crystal	space group	case	theory	remark	result	experimental value
CsRbPbBrI5	Imm2	-	DFT-PBEsol	-	mass density 5.031 g cm⁻³; mean nearest-neighbour distance 3.149 Å; lattice constant a 7.976 Å; b 8.042 Å; lattice constant c 11.73 Å; mean distance between the lead site and the 6 closest atoms 2.933 Å	-
lead tin titanium oxide Pb₂SnTiO₆	P4mm, no. 99	-	DFT-PBE	-	mass density 8.125 g cm⁻³; mean nearest-neighbour distance 2.066 Å; lattice constant a 5.669 Å; lattice constant c 4.306 Å; mean distance between the tin site and the 5 closest atoms 2.072 Å	-
ordered Mg₀.₅Zn₂.₅Sb₂	P4̄2m, no. 111	-	DFT-PBE	-	mass density 5.261 g cm⁻³; mean nearest-neighbour distance 2.757 Å; lattice constant a 6.367 Å; lattice constant c 6.527 Å; mean distance between the antimony site and the 6 closest atoms 2.781 Å	-
ordered W₀.₂₅Mo₀.₇₅Ni	P6̄m2, no. 187	-	DFT-PBE	-	mass density 10.83 g cm⁻³; mean nearest-neighbour distance 2.653 Å; lattice constant a 2.696 Å; lattice constant c 17.20 Å; mean distance between the nickel site and the 12 closest atoms 2.675 Å	-
cesium thallium trichloride	Fm3̄m, no. 225	-	DFT-r2SCAN	-	mass density 4.234 g cm⁻³; mean nearest-neighbour distance 2.912 Å; lattice constant a 11.16 Å; Cl-site bond distance averaged over the first neighbor shell 2.606 Å	-
Ni-Ag-In compound NiAgIn₂	C2/m, no. 12	-	DFT-PBEsol	-	mass density 8.527 g cm⁻³; mean nearest-neighbour distance 2.647 Å; lattice constant a 10.74 Å; b 8.968 Å; lattice constant c 5.448 Å; β angle of the conventional unit cell 118.0 degrees	-
BaCdF₂Cl₂	R3̄m, no. 166	-	DFT-PBE	-	mass density 4.199 g cm⁻³; mean nearest-neighbour distance 2.713 Å; lattice constant a 4.247 Å; lattice constant c 27.24 Å; mean distance between the cadmium site and the 6 closest atoms 2.537 Å	-
silver lithium zinc sulfide Ag₃LiZn₂S₄	Imm2, no. 44	at a pressure of 5 GPa	DFT-PBEsol	-	mass density 5.694 g cm⁻³; mean nearest-neighbour distance 2.345 Å; Ag-site bond distance averaged over the first neighbor shell 2.981 Å	-
Zr-Cu compound ZrCu	R3̄m, no. 166	-	DFT-PBE	-	mass density 6.973 g cm⁻³; mean nearest-neighbour distance 2.836 Å; lattice constant a 3.116 Å; lattice constant c 13.15 Å; mean distance between the zirconium site and the 12 closest atoms 2.976 Å	ZrCu (amorphous): density 7.3 g/cm³ (metallic glass)
B₂NP	P3m1, no. 156	-	DFT-PBEsol	-	mass density 3.182 g cm⁻³; mean nearest-neighbour distance 1.689 Å; lattice constant a 2.876 Å; lattice constant c 4.853 Å; B-site bond distance averaged over the first neighbor shell 1.695 Å	-
c-hafnium(IV) oxide	-	-	DFT-r2SCAN	-	mass density 10.96 g cm⁻³	density 10.3 g/cm³ (fluorite, high-temperature phase)
berlinite aluminium orthophosphate	P3₁21, no. 152	-	DFT-PBE	-	mass density 2.452 g cm⁻³; mean nearest-neighbour distance 1.574 Å; lattice constant a 5.061 Å; lattice constant c 11.17 Å; mean distance between the phosphorus site and the 4 closest atoms 1.539 Å	density 2.56 g/cm³ (trigonal, single crystal, 298 K), a = 4.941, c = 10.96 Å (berlinite)
scandium yttrium nitride Sc₂YN₃	Immm, no. 71	-	DFT-PBE	-	mass density 4.838 g cm⁻³; mean nearest-neighbour distance 2.280 Å; lattice constant a 3.283 Å; b 4.676 Å; lattice constant c 9.874 Å; mean distance between the yttrium site and the 6 closest atoms 2.371 Å	-
Fe-Ni-Ga-Al compound FeNi₃GaAl₃	P4mm, no. 99	-	DFT-PBE	-	mass density 6.564 g cm⁻³; mean nearest-neighbour distance 2.494 Å; lattice constant a 2.889 Å; lattice constant c 11.59 Å; mean distance between the gallium site and the 14 closest atoms 2.689 Å	-
ZrHfSi₂O₈	Imm2, no. 44	-	DFT-r2SCAN	-	mass density 6.145 g cm⁻³; mean nearest-neighbour distance 1.803 Å; lattice constant a 6.375 Å; b 6.415 Å; lattice constant c 5.999 Å; mean distance between the zirconium site and the 6 closest atoms 2.073 Å	-
tantalum germanide Ta₂Ge	P3̄m1, no. 164	-	DFT-PBEsol	-	mass density 13.54 g cm⁻³; mean nearest-neighbour distance 2.635 Å; lattice constant a 3.284 Å; lattice constant c 5.704 Å; mean distance between the germanium site and the 6 closest atoms 2.635 Å	-
PbCaHfSnO₆	F4̄3m, no. 216	-	DFT-PBEsol	-	mass density 7.910 g cm⁻³; mean nearest-neighbour distance 2.200 Å; lattice constant a 8.132 Å; mean distance between the lead site and the 12 closest atoms 2.875 Å	-
Mn-Fe-Co-Pd compound MnFeCo₃Pd₃	P4mm, no. 99	-	DFT-PBE	-	mass density 9.551 g cm⁻³; mean nearest-neighbour distance 2.525 Å; lattice constant a 3.846 Å; lattice constant c 7.133 Å; mean distance between the palladium site and the 12 closest atoms 2.723 Å	-
CdCu4S5	R3m	-	DFT-PBEsol	-	mass density 4.807 g cm⁻³; mean nearest-neighbour distance 2.251 Å; lattice constant a 3.685 Å; lattice constant c 46.43 Å; mean distance between the copper site and the 4 closest atoms 2.238 Å	-
nickel	Fm3̄m, no. 225	-	DFT-PBE	doubtful	mass density 8.962 g cm⁻³	density 8.902 g/cm³ (cubic close-packed, 298 K)
Ir2Ag2AlAs	P4mm	-	DFT-PBEsol	-	mass density 11.74 g cm⁻³; mean nearest-neighbour distance 2.495 Å; lattice constant a 4.005 Å; lattice constant c 6.193 Å; Ag-site bond distance averaged over the first neighbor shell 2.563 Å	-
cubic strontium titanium trioxide	Pm3̄m, no. 221	under uniaxial strain of -1% in the [001] direction	DFT-PBE	-	mass density 4.998 g cm⁻³; mean nearest-neighbour distance 2.126 Å; shortest Ti–neighbor distance in the first coordination shell 1.951 Å; longest Ti bond length in the first coordination shell 1.976 Å; average transverse strain 0.242 %	unstrained SrTiO3 (tausonite, cubic perovskite, Pm-3m): density 5.12 g/cm³
strontium zirconium oxide Sr₃Zr₂O₇	I4/mmm, no. 139	-	DFT-PBE	-	mass density 5.063 g cm⁻³; mean nearest-neighbour distance 2.211 Å; lattice constant a 4.166 Å; lattice constant c 21.06 Å; mean distance between the zirconium site and the 6 closest atoms 2.089 Å	-
Mg₆S₅Se	P3m1, no. 156	-	DFT-PBEsol	-	mass density 2.307 g cm⁻³; mean nearest-neighbour distance 2.454 Å; lattice constant a 4.033 Å; lattice constant c 19.68 Å; mean distance between the magnesium site and the 4 closest atoms 2.467 Å	-
hafnium tungsten carbide HfWC₂	Imma, no. 74	-	DFT-PBE	-	mass density 14.14 g cm⁻³; mean nearest-neighbour distance 2.226 Å; lattice constant a 6.348 Å; b 8.996 Å; lattice constant c 6.358 Å	-
lithium magnesium oxide LiMg₂O₄	Imma, no. 74	-	DFT-PBEsol	-	mass density 2.924 g cm⁻³; mean nearest-neighbour distance 1.979 Å; lattice constant a 4.276 Å; b 6.632 Å; lattice constant c 9.574 Å; Mg-site bond distance averaged over the first neighbor shell 2.024 Å	-
gallium orthoniobate	P2₁/c, no. 14	-	DFT-r2SCAN	-	mass density 6.301 g cm⁻³; mean nearest-neighbour distance 1.994 Å; lattice constant a 4.923 Å; b 4.948 Å; lattice constant c 4.904 Å; β angle of the conventional unit cell 90.49 degrees	-
ordered TlCl₀.₅Br₀.₅	Imma, no. 74	-	DFT-PBEsol	-	mass density 6.534 g cm⁻³; mean nearest-neighbour distance 3.191 Å; lattice constant a 9.103 Å; b 12.87 Å; lattice constant c 9.098 Å	-
Li-La-Zn-Tl compound LiLa₂ZnTl₂	P6̄m2, no. 187	-	DFT-PBE	-	mass density 7.842 g cm⁻³; mean nearest-neighbour distance 3.049 Å; lattice constant a 4.954 Å; lattice constant c 7.562 Å; mean distance between the thallium site and the 3 closest atoms 2.860 Å	-
sodium strontium calcium phosphide Na₅SrCaP₃	I4̄m2, no. 119	-	DFT-PBE	-	mass density 2.144 g cm⁻³; mean nearest-neighbour distance 3.030 Å; lattice constant a 4.957 Å; lattice constant c 21.16 Å; Na-site bond distance averaged over the first neighbor shell 3.261 Å	-
ordered W₀.₂₅Mo₀.₇₅Se₂	P6̄m2, no. 187	-	rVV10	-	mass density 7.120 g cm⁻³; mean nearest-neighbour distance 2.575 Å; lattice constant a 3.361 Å; lattice constant c 26.31 Å; mean distance between the selenium site and the 3 closest atoms 2.575 Å	-
tin cadmium oxide SnCdO₂	Imma, no. 74	-	rev-vdW-DF2	-	mass density 6.286 g cm⁻³; mean nearest-neighbour distance 2.216 Å; lattice constant a 5.555 Å; b 5.843 Å; lattice constant c 8.567 Å; mean distance between the cadmium site and the 4 closest atoms 2.259 Å	-